Simulation summary

r²SCAN+rVV10 predicts that the (111) surface of Ni2SnAs (Pbcm) (no spin) has a surface energy of 1.35 J/m2.
r²SCAN+U predicts that Rh2Mo3O12 (#148) has a density of 3.99 g/cm³.
DFT-r2SCAN predicts that cubic K2Sn2O3 has an energy of formation of -1.59 eV/atom.
HSEsol gives Bi2MgCd2I3Br9 (#157) an energy of formation of -0.93 eV/atom.